Na2ScBiSe2S2 in P2/m, No. 10, +1.5% equibiaxial strain in (001), other strain components zero by DFT-r2SCAN (remark: doubtful) => m_e* 0.86 m_0
C6H8N2O2 in P21/c, No. 14, external pressure of 8 GPa by DFT (LDA) => m_e* 1.85 m_0
C4HN5 in P21/c, +2.4% biaxial strain in the (010) plane, other dimensions held by r2SCAN+rVV10 => m_e* 2.90 m_0
BaSi7P10 in P1, No. 1 by DFT-r2SCAN => m_e* 0.35 m_0
Ba2GaO3Br in P4/nmm by DFT-PBEsol => m_e* 0.34 m_0
InAl7As7Bi in Cm, No. 8 by DFT-r2SCAN (remark: doubtful) => m_e* 0.32 m_0
Cu4ZnCdSi2S4Se4 in P1 by DFT-PBEsol => m_e* 0.13 m_0
BeGa2SiN4 in I-42m, No. 121 by mBJ => m_e* 0.34 m_0
InGa2Al3Sb6 in R3, No. 146 by MS1 => m_e* 0.05 m_0
CsHgN3O6 in R3 by AM05 => m_e* 0.35 m_0
C16H8S3 in P212121, No. 19 by r2SCAN+D3(BJ) (remark: doubtful) => m_e* 3.95 m_0
BiScO3 in R3c, No. 161 by vdW-DF-C09 => m_e* 0.73 m_0